Within DFT (PBEsol), CrCo2Ge in Fm-3m (-3% biaxial strain in the (110) plane) (remark: doubtful) is found to have a strain energy of 30.66 meV/atom.
Cu₂TiSe₂Te in Imm2, no. 44 (-3% (001) biaxial strain) was studied in DFT (PBEsol), where its strain energy equals 6.755 meV/atom and its average in-plane normal stress (+ tensile, − compressive) equals -1.451 GPa.
Within PET-OMat-S (machine-learned potential), Hf₂Ni₂Au in P4/mbm, no. 127 ((100) biaxial strain, ε_∥ = -3%, ε_⊥ = 0) is found to have a strain energy of 34.23 meV/atom and an average in-plane normal stress (+ tensile, − compressive) of -12.17 GPa.
Within r2SCAN meta-GGA, sodium lanthanum titanate in P4/mmm, no. 123 (+1% (100) biaxial strain) is found to have a strain energy of 2.626 meV/atom and an average in-plane normal stress (+ tensile, − compressive) of 3.846 GPa.
Within OFR2, hcp Al in P63/mmc (+1.6% uniaxial strain along [0001], other dimensions held) (remark: doubtful: the k-mesh, or the interpolation on it, may be too coarse) is found to have a strain energy of 2.708 meV/atom and a uniaxial stress (tension positive) of 2.814 GPa.
A sheet of WS2 (-0.5% biaxial strain in its plane) was studied in DFT (PBEsol), where its strain energy equals 0.971 meV/atom and its mean normal membrane stress (tension positive) equals -0.952 N/m.
Within r2SCAN meta-GGA, PdAu3Sn6 in P3m1 (-2.4% biaxial strain in the (0001) plane) is found to have a strain energy of 10.04 meV/atom and an average in-plane normal stress (+ tensile, − compressive) of -2.750 GPa.
ordered Zn₀.₅Cd₀.₅GePAs in C2, no. 5 (applied [010]–[100] shear of +3%) was studied in CHGNet 0.3.0 (machine-learned potential), where its strain energy equals 0.533 meV/atom and its shearing stress equals 0.270 GPa.